{"compound": "an isolated pair of neutral Ga and W atoms", "system": "lowest electronic state found, relative to the separate atoms", "method": "scalar-relativistic r2SCAN", "remark": "not checked against measurements; lacks spin-orbit coupling, which matters here", "pair potential V(r) at r = 1.6 Å [eV]": 11.16, "pair potential V(r) at r = 1.8 Å [eV]": 3.852, "pair potential V(r) at r = 2 Å [eV]": 0.353, "pair potential V(r) at r = 2.2 Å [eV]": -1.005, "pair potential V(r) at r = 2.4 Å [eV]": -1.713}
{"compound": "B + Kr system (two neutral atoms in free space)", "system": "lowest-lying state found, measured from the free-atom dissociation limit", "method": "scalar-relativistic CCSD(T)", "remark": "not checked against measurements", "pair potential V(r) at r = 0.125 Å [eV]": 8573.2, "pair potential V(r) at r = 0.15 Å [eV]": 6186.0, "pair potential V(r) at r = 0.2 Å [eV]": 3551.8, "pair potential V(r) at r = 0.25 Å [eV]": 2268.3, "pair potential V(r) at r = 0.3 Å [eV]": 1563.2, "pair potential V(r) at r = 0.35 Å [eV]": 1106.8}
{"compound": "B + Ca system (two neutral atoms in free space)", "system": "lowest-lying state found, measured from the free-atom dissociation limit", "method": "scalar-relativistic LDA", "remark": "not checked against measurements", "pair potential V(r) at r = 0.35 Å [eV]": 698.7, "pair potential V(r) at r = 0.4 Å [eV]": 501.4, "pair potential V(r) at r = 0.45 Å [eV]": 372.9, "pair potential V(r) at r = 0.5 Å [eV]": 286.3, "pair potential V(r) at r = 0.6 Å [eV]": 177.9, "pair potential V(r) at r = 0.7 Å [eV]": 109.6}
{"compound": "Cl + Zr system (two neutral atoms in free space)", "system": "lowest-lying state found, measured from the free-atom dissociation limit", "method": "scalar-relativistic Hartree-Fock", "remark": "not checked against measurements", "pair potential V(r) at r = 2 Å [eV]": -1.998}
{"compound": "Mo + Sb system (two neutral atoms in free space)", "system": "lowest-lying state found, measured from the free-atom dissociation limit", "method": "scalar-relativistic r2SCAN", "remark": "not checked against measurements", "pair potential V(r) at r = 2.4 Å [eV]": -1.879}
{"compound": "Na + Al system (two neutral atoms in free space)", "system": "lowest-lying state found, measured from the free-atom dissociation limit", "method": "scalar-relativistic Hartree-Fock", "remark": "not checked against measurements", "pair potential V(r) at r = 0.35 Å [eV]": 966.5, "pair potential V(r) at r = 0.4 Å [eV]": 693.1, "pair potential V(r) at r = 0.45 Å [eV]": 516.9, "pair potential V(r) at r = 0.5 Å [eV]": 400.5, "pair potential V(r) at r = 0.6 Å [eV]": 264.7, "pair potential V(r) at r = 0.7 Å [eV]": 159.7}
{"compound": "Rb + Hf system (two neutral atoms in free space)", "system": "lowest-lying state found, measured from the free-atom dissociation limit", "method": "scalar-relativistic r2SCAN", "remark": "not checked against measurements; lacks spin-orbit coupling, which matters here", "pair potential V(r) at r = 3 Å [eV]": -0.242}
{"compound": "H + Rb system (two neutral atoms in free space)", "system": "lowest-lying state found, measured from the free-atom dissociation limit", "method": "scalar-relativistic ωB97M-V", "remark": "not checked against measurements", "pair potential V(r) at r = 2 Å [eV]": -1.609}
{"compound": "Ar + Zr system (two neutral atoms in free space)", "system": "lowest-lying state found, measured from the free-atom dissociation limit", "method": "scalar-relativistic r2SCAN", "remark": "not checked against measurements; r2SCAN's free Zr atom has a configuration that isn't the lowest in CCSD(T)", "pair potential V(r) at r = 1 Å [eV]": 132.6, "pair potential V(r) at r = 1.1 Å [eV]": 89.48, "pair potential V(r) at r = 1.2 Å [eV]": 60.94, "pair potential V(r) at r = 1.3 Å [eV]": 41.77, "pair potential V(r) at r = 1.4 Å [eV]": 28.96, "pair potential V(r) at r = 1.5 Å [eV]": 20.19}
{"compound": "N + Ti system (two neutral atoms in free space)", "system": "lowest-lying state found, measured from the free-atom dissociation limit", "method": "scalar-relativistic MP2", "remark": "not checked against measurements", "pair potential V(r) at r = 0.8 Å [eV]": 61.52, "pair potential V(r) at r = 0.9 Å [eV]": 31.95, "pair potential V(r) at r = 1 Å [eV]": 15.55, "pair potential V(r) at r = 1.1 Å [eV]": 6.098, "pair potential V(r) at r = 1.2 Å [eV]": 0.425, "pair potential V(r) at r = 1.3 Å [eV]": -3.022}
{"compound": "V + Co system (two neutral atoms in free space)", "system": "lowest-lying state found, measured from the free-atom dissociation limit", "method": "scalar-relativistic ωB97M-V", "remark": "not checked against measurements", "pair potential V(r) at r = 0.2 Å [eV]": 11397.0, "pair potential V(r) at r = 0.25 Å [eV]": 6922.0, "pair potential V(r) at r = 0.3 Å [eV]": 4431.7, "pair potential V(r) at r = 0.35 Å [eV]": 2992.0, "pair potential V(r) at r = 0.4 Å [eV]": 2115.7, "pair potential V(r) at r = 0.45 Å [eV]": 1535.4}
{"compound": "Zn + La system (two neutral atoms in free space)", "system": "lowest-lying state found, measured from the free-atom dissociation limit", "method": "scalar-relativistic CCSD(T)", "remark": "not checked against measurements; less sure, as one determinant describes the pair poorly", "pair potential V(r) at r = 2 Å [eV]": 4.074, "pair potential V(r) at r = 2.2 Å [eV]": 1.856}
{"compound": "an isolated pair of neutral Re atoms", "system": "lowest electronic state found, relative to the separate atoms", "method": "scalar-relativistic MP2", "remark": "not checked against measurements; lacks spin-orbit coupling, which matters here; far from CCSD(T), as second order isn't enough", "pair potential V(r) at r = 1.5 Å [eV]": 15.30, "pair potential V(r) at r = 1.6 Å [eV]": 5.191, "pair potential V(r) at r = 1.8 Å [eV]": -5.131, "pair potential V(r) at r = 2 Å [eV]": -9.429}
{"compound": "Li + Hf system (two neutral atoms in free space)", "system": "lowest-lying state found, measured from the free-atom dissociation limit", "method": "scalar-relativistic MP2", "remark": "not checked against measurements", "pair potential V(r) at r = 0.125 Å [eV]": 9115.4, "pair potential V(r) at r = 0.15 Å [eV]": 6515.9, "pair potential V(r) at r = 0.2 Å [eV]": 3605.6, "pair potential V(r) at r = 0.25 Å [eV]": 2177.2, "pair potential V(r) at r = 0.3 Å [eV]": 1413.0, "pair potential V(r) at r = 0.35 Å [eV]": 963.9}
{"compound": "C + Ta system (two neutral atoms in free space)", "system": "lowest-lying state found, measured from the free-atom dissociation limit", "method": "scalar-relativistic Hartree-Fock", "remark": "not checked against measurements; lacks spin-orbit coupling, which matters here", "pair potential V(r) at r = 0.8 Å [eV]": 123.7, "pair potential V(r) at r = 0.9 Å [eV]": 72.34, "pair potential V(r) at r = 1 Å [eV]": 41.80, "pair potential V(r) at r = 1.1 Å [eV]": 23.96, "pair potential V(r) at r = 1.2 Å [eV]": 12.78, "pair potential V(r) at r = 1.3 Å [eV]": 6.069}
{"compound": "Ne + Y system (two neutral atoms in free space)", "system": "lowest-lying state found, measured from the free-atom dissociation limit", "method": "scalar-relativistic MP2", "remark": "not checked against measurements", "pair potential V(r) at r = 2.6 Å [eV]": 0.341, "pair potential V(r) at r = 2.8 Å [eV]": 0.239, "pair potential V(r) at r = 3 Å [eV]": 0.169, "pair potential V(r) at r = 3.25 Å [eV]": 0.110}